DFT results

| compound | case | method | remark | nuclear quadrupole coupling constant C_Q of ¹⁷O [MHz] |
|---|---|---|---|---|
| amorphous InGaZnO4 with a low mass density of 5.24 g cm⁻³ | O atom (bonded to 2 In and 2 Ga; 3.12 Å from the defect) at an O vacancy (charge 0; the missing O was bonded to 2 Ga and 1 Zn; nearest metals Ga at 1.4 Å, Ga at 1.6 Å, Zn at 2.2 Å, Ga at 3.3 Å and In at 3.3 Å) | HSE06 on r2SCAN geometries | such values missed their lab check; a learned potential made the glass | 3.91 |